Computed values

- bare Mo(110) against β-Si3N4(0001) with OH and NH densities of 6.0 and 6.0 nm⁻², initial uptake of MoCl5 after the inhibitor pyridine (100 Pa; a full layer wherever it stays), 10 Pa precursor partial pressure: transition-state theory on optB88-vdW//r2SCAN+rVV10 (no better than guessing on published processes) (remark: r2SCAN+rVV10 missed its lab check on sticking probabilities; first steps on ideal surfaces, not a film's selectivity; the limits are for a further step that takes 1 s or no time; the slab has a lower form; this approach missed its lab check on selectivity; uptake on Mo(110) may be too high; uptake on hydroxylated Si3N4 may be too high) lower limit of log10 of the uptake rate on Mo(110) over that on hydroxylated Si3N4 at 250 °C 0.0, lower limit of log10 of the uptake rate on Mo(110) over that on hydroxylated Si3N4 at 400 °C -2.5, lower limit of log10 of the uptake rate on Mo(110) over that on hydroxylated Si3N4 at 550 °C -4.5, upper end of the estimated range of log10 of the Mo(110) versus hydroxylated Si3N4 uptake-rate ratio at 250 °C 4.1, upper end of the estimated range of log10 of the Mo(110) versus hydroxylated Si3N4 uptake-rate ratio at 400 °C 4.2, upper end of the estimated range of log10 of the Mo(110) versus hydroxylated Si3N4 uptake-rate ratio at 550 °C 4.2